{"formula": "tetragonal CuNi2FeN", "sg": "P4/mmm, No. 123", "xc": "r2SCAN", "density [g/cm³]": 7.97}
{"formula": "orthorhombic In5Ba6", "sg": "Immm, No. 71", "xc": "r2SCAN", "density [g/cm³]": 5.01}
{"formula": "orthorhombic Rh3InO6", "sg": "Cmmm, No. 65", "xc": "r2SCAN", "density [g/cm³]": 7.65}
{"formula": "orthorhombic ZnAu4Ca", "sg": "Cmcm, No. 63", "xc": "r2SCAN", "density [g/cm³]": 12.8}
{"formula": "rhombohedral Ti4InTe8", "sg": "R3m, No. 160", "xc": "r²SCAN+rVV10", "density [g/cm³]": 5.94}
{"formula": "orthorhombic GaCo5", "sg": "Cmmm, No. 65", "xc": "r2SCAN", "density [g/cm³]": 8.89}
{"formula": "rhombohedral Ir9La2Ca", "sg": "R-3m, No. 166", "xc": "r2SCAN", "density [g/cm³]": 15.5}
{"formula": "monoclinic V2Ta2SrO11", "sg": "Cm, No. 8", "xc": "r2SCAN", "density [g/cm³]": 5.09}
{"formula": "tetragonal In4Se", "sg": "I4/m, No. 87", "xc": "r²SCAN+rVV10", "remark": "elastically unstable", "density [g/cm³]": 7.03}
{"formula": "NaNb13O33", "sg": "C2/m", "xc": "r2SCAN", "density [g/cm³]": 4.40}
{"formula": "tetragonal Ca11Si4O18S", "sg": "I4/mmm, No. 139", "experimental value": "Ca11Si4O18S (jasmundite, I-4m2): density 3.03 g/cm³ (natural mineral, minor Al, Fe, Mg)", "xc": "r2SCAN", "density [g/cm³]": 3.02}
{"formula": "hexagonal FeSc6As2", "sg": "P-62m, No. 189", "xc": "r2SCAN", "density [g/cm³]": 4.39}
{"formula": "orthorhombic lanthanum aluminum oxide", "sg": "Imma, No. 74", "experimental value": "LaAlO3 (pseudocubic perovskite, R-3c): density 6.51 g/cm³ (single crystal, 298 K)", "xc": "r2SCAN", "density [g/cm³]": 6.51}
{"formula": "cubic AuNi7", "sg": "Fm-3m, No. 225", "xc": "r2SCAN", "density [g/cm³]": 11}
{"formula": "tetragonal Pt2Pd4La2P", "sg": "I4/mmm, No. 139", "xc": "r2SCAN", "remark": "elastically unstable", "density [g/cm³]": 11}
{"formula": "tetragonal Pt5NiMg4", "sg": "P4/mmm, No. 123", "xc": "r2SCAN", "density [g/cm³]": 12.5}
{"formula": "BaCuAlGe2", "sg": "I-4m2", "xc": "r2SCAN", "density [g/cm³]": 5.89}
{"formula": "monoclinic Au6Ni", "sg": "C2/m, No. 12", "xc": "r2SCAN", "remark": "elastically unstable", "density [g/cm³]": 17.5}
{"formula": "orthorhombic InMgLaSe3", "sg": "Cmcm, No. 63", "xc": "r²SCAN+rVV10", "remark": "elastically unstable", "density [g/cm³]": 4.83}
{"formula": "tetragonal Ta5Sr3O15", "sg": "P4/mbm, No. 127", "xc": "r2SCAN", "density [g/cm³]": 7.63}
{"formula": "Ba4MgAu", "sg": "P21/m", "xc": "r2SCAN", "density [g/cm³]": 4.62}
{"formula": "orthorhombic KV2O7Se", "sg": "Pnma, No. 62", "xc": "r²SCAN+U", "density [g/cm³]": 3.22}
{"formula": "Sr5Pd2Au2", "sg": "Cmce", "xc": "r2SCAN", "density [g/cm³]": 6.38}
{"formula": "monoclinic ZnPdSr4", "sg": "C2/c, No. 15", "xc": "r2SCAN", "density [g/cm³]": 3.91}
{"formula": "In6Ga2Bi", "sg": "C2/m", "xc": "r2SCAN", "density [g/cm³]": 7.39}
{"formula": "Sr2PdPt4As3", "sg": "P-4m2", "xc": "r2SCAN", "density [g/cm³]": 10.7}
{"formula": "trigonal InBiS2", "sg": "P3m1, No. 156", "xc": "r²SCAN+rVV10", "remark": "elastically unstable", "density [g/cm³]": 6.52}
{"formula": "orthorhombic Zn4AgPd3", "sg": "Pmmm, No. 47", "xc": "r2SCAN", "density [g/cm³]": 10}
{"formula": "monoclinic AgIrSr3", "sg": "C2/m, No. 12", "xc": "r2SCAN", "density [g/cm³]": 5.38}
{"formula": "NaCl-type neptunium monobismuthide", "xc": "r²SCAN+rVV10", "density [g/cm³]": 11.1}
{"formula": "orthorhombic Au2Ru2La7", "sg": "Imm2, No. 44", "xc": "r2SCAN", "density [g/cm³]": 8.08}
{"formula": "tetragonal MoVTa4", "sg": "P4/mmm, No. 123", "xc": "r2SCAN", "density [g/cm³]": 14.2}